Simulation summary

## pristine (0001) facet of α-phase Al2O3, surface Al atom (bonded to 3 O, and to N of the adsorbate; 0.4 Å above the adsorbate-free surface's top heavy atom) beside intact adsorbed SiH2(NMe2)2, coverage 0.73 per nm²
PBEsol ΔSCF on r²SCAN+rVV10 geometries results
remark: its lab check passed, but had no case like this; partly dissociated, with a bond stretched by over 18%; its calibration, in a metal, may not carry over; a bond of the surface opens
BE(Al 2p3/2) relative to E_vac of the surface prior to adsorption (single-line experimental calibration): 78.26 eV